polar o-Hf₀.₅Zr₀.₅O₂ with 12.5% of the cations replaced by B and 3.12% of the O sites left vacant as compensation, stress-free, one quasi-random Hf14Zr14B4O62 cell by r²SCAN+rVV10 => mean Bader charge on B atoms 2.42 e, mean Bader charge on Hf atoms 2.73 e, mean Bader charge on Zr atoms 2.68 e, mean Bader charge on O atoms -1.38 e